DFT results

Calculations on a 6-layer stack of BN in Ab Bc Ca Ab Bc Ca stacking (sites lettered from the bottom, anions in capitals) with optB86b-vdW (remark: not checked against measurements) yield a lattice parameter fixed to that of the isolated monolayer of 2.510 Å, a binding energy per interface between layers of 25.64 meV/Å^2, an out-of-plane potential difference (top minus bottom, in vacuum) of 723.5 mV and an OOP 2D polarization (positive when pointing up) of 6.406 pC/m.